r²SCAN+U run on rhombohedral cobalt orthogermanate (R-3m), T = 600 K finished: lattice thermal conductivity within one 100 nm grain (a) = 6.7 W/(m K), lattice thermal conductivity within one 100 nm grain (b) = 6.7 W/(m K), lattice thermal conductivity within one 100 nm grain (c) = 7.2 W/(m K)
DFT-r2SCAN run on rhombohedral CaGeF₆ (R-3), T = 300 K finished: lattice thermal conductivity = 1.7 W/(m K), isotopically pure lattice thermal conductivity = 1.7 W/(m K), lattice thermal conductivity in 100 nm grains = 1.5 W/(m K), lattice thermal diffusivity = 0.73 mm²/s, isochoric heat capacity = 2.34 MJ/(m³ K), heat capacity weighted anharmonic linewidth percent of frequency = 6.0